First-principles data

Compound, Space group, System, Functional, Remark, Result
pair of neutral B and Os atoms in vacuum, -, "lowest electronic state found, relative to the separate atoms", scalar-relativistic PBE0, "not checked against measurements; lacks spin-orbit coupling, which matters here", interatomic potential at 1.3 Å 3.340 eV; interatomic potential at 1.4 Å -0.451 eV; interatomic potential at 1.5 Å -2.835 eV
amorphous GaF3, -, "reaction Ga* + 3 F* + Hhfac(g) → Ga vacancy + GaF2(hfac)(g) + HF(g) at a top Ga atom (originally bonded to 5 F), 1.39 nm² cell", HSE06-D3(BJ)//r2SCAN+rVV10, r2SCAN+rVV10 missed its lab check on which materials etch; one site of one small amorphous model, overall reaction energy per removed atom 1.96 eV
"HCl adsorbed on Ru(0001), with a quarter layer of O in hcp hollows (2×2)", -, "coverage 0.99 per nm², intact", rev-vdW-DF2, "not checked against measurements; at best metastable, as a reacted form is lower in r2SCAN+rVV10", "adsorption energy, negative when adsorption is favourable -0.62 eV"
"indium gallium oxide (amorphous, 1 In per 1 Ga)", -, "Ga atom (bonded to 4 O; 3.57 Å from the defect) at an O vacancy (charge 0; the missing O was bonded to 2 In and 1 Ga; nearest metals In at 1.6 Å, In at 1.8 Å, Ga at 2.2 Å, Ga at 3.6 Å and Ga at 3.7 Å)", r2SCAN, such values missed their lab check; a learned potential made the glass, C_Q(⁷¹Ga) 8.0 MHz; EFG asymmetry parameter η 0.51
bixbyite In₂O₃, "Ia3̄, No. 206", "O vacancy next to the H interstitial, net spin 1 μB at charge +2 and 0 μB at charge +1, in a metastable form at charge +1", r2SCAN, "one charge is never the lowest (negative U); the pair isn't bound at some charges; the host also self-traps holes; such barriers missed their lab check, and real ones can be far lower", classical hole capture barrier at charge +1 from the configuration coordinate diagram 0.45 eV
a-HfO₂/a-InGaZn₄O₇ stack, -, O atom (bonded to 3 Zn at 1.92 to 2.22 Å and 1 Hf at 2.17 Å; 3.3 Å from the defect's centre; 1.2 Å into the amorphous InGaZn4O7 from the interface) at an O vacancy with added 2 H (charge +2; 0.1 Å into the amorphous InGaZn4O7 from the interface) in a stack, r2SCAN ΔSCF on HSE06 geometries, atoms' shifts narrowly missed their lab check; one small model of the interface; includes a wider rearrangement of the stack, O 1s chemical shift from the average binding energy in the bulk-like region of the amorphous InGaZn₄O₇ in the absence of the defect 0.30 eV
Pt2Te3, R-3m, r2SCAN structure, PBEsol + Boltzmann transport with a constant mean free path, "the same calculation in r2SCAN missed its lab check; without dispersion, so weakly bound layers or chains may lie too far apart; so anisotropic that a polycrystal's value can lie far from the mean", Hall carrier density at 295 K from the absolute value of the average Hall coefficient 1.42 ×10²² cm⁻³; Hall mobility μH at 295 K per nanometer of mean free path 1.57 cm²/Vs
one Au atom on a free-standing 1H-WS₂ sheet with an O impurity on one S site of the upper surface, -, -, HSE06+rVV10 on r2SCAN+rVV10 geometries, not checked against measurements; a trap on the path costs more to leave, "top-to-bottom penetration barrier (Eb) from the as-landed adsorbed state 6.30 eV; crossing barrier from the lower face to the upper face, with the landed adatom as initial state 6.51 eV"
protolytic elimination of CH₄ from Al(CH₃)₂Cl + CH₃OH to form Al(CH₃O)(CH₃)Cl in the gas phase, -, -, PW6B95-D3(BJ)//ωB97X-D3(BJ), the same calculation in ωB97M-V missed its lab check on activation energies, ΔH‡(298 K) relative to separated reactants on the singlet surface -21.8 kJ mol⁻¹
pseudomorphic Zn film on the bare MgO(100) surface, -, -, r2SCAN+rVV10, this method missed its lab check on wetting, formation energy per atom of monolayer 1 relative to the unstrained bulk metal (negative = wetting) 0.80 eV; formation energy per atom of monolayer 2 relative to the unstrained bulk metal 0.13 eV; formation energy per atom of monolayer 3 relative to the unstrained bulk metal 0.11 eV; energy per unit area to cover the bare substrate with one monolayer taken from the bulk metal 1.46 J m⁻²; energy released per atom on forming the first monolayer from free gas-phase atoms (positive if exothermic) 0.88 eV
freestanding GeO₂ thin film with (100) surfaces and 5 cation layers derived from the orthorhombic α-PbO₂-type structure (Pbcn), -, "indexed on a 4.3 × 5.3 × 4.8 Å cell, bare", r2SCAN+rVV10, not checked against measurements, surface formation energy (mean of both faces) 2.10 J m⁻²; formation energy from the bulk rutile polymorph (P42/mnm) 766.5 meV per cation; bulk transformation energy from rutile (P42/mnm) to the polymorph from which the slab was cut 99.7 meV per cation; absolute vacuum-level difference between the two surfaces 0.01 eV
amorphous-phase Si₄O₅N₂, -, "reaction Si-O + H2O → Si-OH + H-O of one molecule with one Si-O bond, at one 1.64 Å bond picked for a low transition state, with the attacked Si bonded to 3 O and 1 N, and the leaving O to 2 Si at an angle of 94° to the bond", PBE0-D3(BJ) on r2SCAN+rVV10 geometries, a learned potential made the glass, "theoretical Γ-point band gap of the cell before the molecule is introduced 5.80 eV; theoretical Eg(Γ) of the cell in the reactant complex 5.83 eV; theoretical Eg(Γ) at the transition state 5.89 eV; theoretical Eg (supercell, Γ, product state) 5.74 eV"
a-InGaZnO₄ at a low density of 5.24 g/cm³, -, "In atom (bonded to 5 O; to 4 O without the defect; 3.87 Å from the defect) at interstitial H (charge -1; as a hydroxyl; nearest metals Zn at 2.5 Å, In at 2.5 Å, In at 2.6 Å, Zn at 2.6 Å and In at 3.6 Å)", LAK on r2SCAN geometries, "such values missed their lab check, which had only other elements; a learned potential made the glass; metals trap two of the electrons, and in HSE06 such forms are almost never as stable as charge +1; includes a lasting rearrangement of the glass", indium-115 quadrupolar coupling C_Q -174 MHz
"vacancy-compensated Sr-doped Pca2₁ HfO₂, Sr on 3.12% of cation sites and vacancies on 1.56% of O sites", -, "(001) film at -1% biaxial strain, one quasi-random Hf31SrO63 cell", PBEsol, not checked against measurements, theoretical energy band gap (counting any defect levels) 3.72 eV
W at the Σ5 (310)[001] symmetric tilt grain boundary in fcc Cu, -, 1.24 solute atoms per nm², r2SCAN, this method missed its lab check, "segregation energy at the most stable site, relative to the most stable site in bulk Cu (negative = bound) -0.72 eV"
amorphous In-Ga-Zn oxide (In:Ga:Zn = 1:1:2), -, "O atom (neighbours Zn at 2.06 Å (which has 5 O), In at 2.11 Å (4 O), In at 2.14 Å (5 O), Ga at 2.20 Å (5 O); 2.65 Å from the defect) at an O vacancy (charge +1; the missing O was bonded to 1 In, 1 Ga and 2 Zn; nearest metals Zn at 1.8 Å, In at 2.0 Å, Zn at 2.3 Å, Ga at 2.5 Å and Zn at 3.2 Å)", HSE06 on r2SCAN geometries, a learned potential made the glass; it may ionize in a larger cell; this form is never the stable one in HSE06, integrated s spin density within the atom's PAW sphere 0.010 electrons; np↑ − np↓ within the atomic PAW sphere 0.071 electrons
gas-phase reaction AsMe2Cl → AsMe2 + Cl, -, -, a collision-limit estimate on CCSD(T)//PBE0-D3(BJ), not checked against measurements, log10 of an upper bound on the high-pressure rate constant in s⁻¹ at 200 °C -19.5; log10 of an upper bound on the high-pressure rate constant in s⁻¹ at 300 °C -13.3; log10 of an upper bound on the high-pressure rate constant in s⁻¹ at 400 °C -8.8
amorphous HfO2 and amorphous SiO2 between TiN(001) electrodes with 1.7 more O per nm², -, Ti atom (bonded to 1 O at 1.89 Å and 6 N at 2.05 to 2.34 Å; bonded to the added O; 2.1 Å into the electrode from the electrode's outer plane against the amorphous HfO2) at interstitial O (3.2 Å into the electrode from the electrode's outer plane against the amorphous HfO2) in a stack, r2SCAN, one small model of the interface, ground-state atoms-in-molecules (AIM) charge on Ti 1.89 e
Si₀.₇₅Ge₀.₂₅(001)/SiO₂ heterostructure with the Si₀.₇₅Ge₀.₂₅ epitaxially strained to Si, -, O atom (bonded to 2 Si at 1.63 to 1.64 Å with an angle of 132°; 2.5 Å from the defect's centre; 2.8 Å into the amorphous SiO2 from the interface) at an O vacancy (charge 0; 2.7 Å into the amorphous SiO2 from the interface) in a stack, HSE06 ΔSCF, atoms' shifts narrowly missed their lab check; one small model of the interface; the alloy is an ordered stand-in, defect-induced shift in the O 1s binding energy of the same atom -0.31 eV
the gas-phase ion-pair formation e⁻ + SBr2 → SBr⁺ + Br⁻ + e⁻, -, -, ωB97M-V//ωB97X-D3(BJ), not checked against measurements, thermodynamic threshold (T = 0 K) 8.17 eV
gaseous TaCl4(OPh)⁺, -, "doublet, cation of: tetrachloro(phenoxo)tantalum", ωB97X-D3(BJ), -, Hirshfeld charge on Ta 0.68 e; min. signed Hirshfeld charge on one Cl atom -0.06 e; highest Hirshfeld charge on any Cl atom -0.02 e; Hirshfeld charge on the phenoxo ligand 0.50 e; Hirshfeld spin population ρ_spin(Ta) 0.01; minimum Hirshfeld spin population on any Cl atom 0.00
pair of neutral Mg and Te atoms in vacuum, -, "lowest electronic state found, head-on collision, by centre-of-mass energy", scalar-relativistic MP2, not checked against measurements, minimum interatomic separation R_min in a collision at 1 eV 1.927 Å; minimum interatomic separation R_min in a collision at 3 eV 1.814 Å; minimum interatomic separation R_min in a collision at 10 eV 1.591 Å; minimum interatomic separation R_min in a collision at 30 eV 1.313 Å; minimum interatomic separation R_min in a collision at 100 eV 1.012 Å; minimum interatomic separation R_min in a collision at 300 eV 0.778 Å
dissociation of adsorbed SiH₂F into SiHF* and H* on Si-terminated C54 TiSi₂(111), -, -, RPBE//rev-vdW-DF2, -, reaction barrier measured from the adsorbed reactant 0.19 eV
"indium zinc oxide (amorphous, 1 In per 1 Zn)", -, "Zn atom (neighbours O at 1.93, 1.95 and 2.06 Å; H at 1.71 Å; nearest metal Zn at 2.97 Å; 1.71 Å from the defect) at an O vacancy holding one H (charge -1; as H on metal; the missing O was bonded to 1 In and 3 Zn; nearest metals Zn at 1.8 Å, Zn at 2.1 Å, In at 2.2 Å, Zn at 2.4 Å and Zn at 3.3 Å)", r2SCAN ΔSCF, "not checked against measurements; a learned potential made the glass; it may ionize in a larger cell; metals trap two of the electrons, and in HSE06 such forms are almost never as stable as charge +1; without the cell's charged background, about 0.2 eV higher per unit of positive charge", Zn 2p core-level binding energy shift relative to the Zn average in the defect-free film 0.33 eV
W substituting for Si at the (011) twin boundary in MnP-type NiSi, -, one solute atom per 0.66 nm², RPBE, not checked against measurements, "Rice-Wang embrittlement energy per solute atom, signed negative for embrittlers and positive for cohesion enhancers, solute at its lowest-energy site on either fracture surface -0.50 eV"
noncentrosymmetric orthorhombic Pca2₁ polymorph of HfO₂, -, (101) film at -3% biaxial strain, PBEsol, not checked against measurements, "mean static dielectric constant at fixed strain 21.1; εzz^S (static, z along the film normal) 22.6; tr(ε∞)/3 5.16; εa at fixed strain (static, long axis) 19.3; constant-strain static dielectric constant, b-axis component 21.4; static dielectric constant along the polar c axis at fixed strain 22.5"
aqueous protolytic equilibrium [In(HSO₄)(H₂O)₅]²⁺ ⇄ [In(SO₄)(H₂O)₅]⁺ + H⁺, -, "ligand, in any protonation state: sulfate", ωB97M-V/SMD//B3LYP-D4 with 12 explicit outer waters plus a DLPNO-CCSD(T) correction found without them, the same calculation in ωB97M-V/SMD missed its lab check; the method's mean absolute error on like measurements is 1.9 log units, pKa value at 25 °C -4.3
gas-phase reaction Al(C2H5)2(dmap) → AlH(C2H5)(dmap) + C2H4, -, dmap: 1-dimethylamino-2-propoxide, PBE0-D3(BJ), -, imaginary frequency of the transition state (magnitude) 666 cm-1; length of the breaking C-H bond in the transition state 1.60 Å; length of the breaking Al-C bond in the transition state 2.184 Å; forming Al-H bond distance at the TS 1.706 Å
a-Ta₂O₅ with a surface OH coverage of 4.7 per nm², -, "bis(cyclopentadienyl)ruthenium adsorbed, 1.27 nm² cell, gas at 10 Pa", transition-state theory on HSE06-D3(BJ)//r2SCAN+rVV10, not checked against measurements; one patch of a glass that a learned potential made; the slab has a lower form, "log10(equilibrium coverage) of the molecularly adsorbed species at 250 °C, as a fraction of sites and with reactions neglected -1.0"
V_O + N near the interface of a-SiO₂ on a-InGaZnO₄, -, 1.3 Å into the amorphous InGaZnO4 from interface 1, HSE06, one site in one model, "M_tot (spin) for charge state -1 0.00 Bohr magnetons; distance from the N atom to its nearest bonded neighbor, Ga, in the -1 charge state 1.874 Å; atomic charge of N in the intrinsic atomic orbital basis, charge state -1 -1.08 e"
the reaction AlBr2I* → AlBrI* + Br* on Al-terminated Al3Ti(110), -, -, harmonic transition-state theory on r2SCAN+rVV10//rev-vdW-DF2, the same calculation in rev-vdW-DF2 missed its lab check on barriers, "log10 of the forward rate constant in s⁻¹ at 200 °C 11.5; log10 of the forward rate constant in s⁻¹ at 300 °C 11.7; log10 of the forward rate constant in s⁻¹ at 400 °C 11.8; log10 of the reverse rate coefficient in s⁻¹ per surface site at 300 °C, for unit coverages of the reacting species 11.7; reactive sticking coefficient at 300 °C (log10) 0.0"
"Ca/Zr co-doped zinc-blende GaN (8.33% Ca and 8.33% Zr, as fractions of cation sites)", -, "stress-free, one quasi-random Ga40Ca4Zr4N48 cell", r2SCAN+rVV10, -, volume per cation 24.17 Å3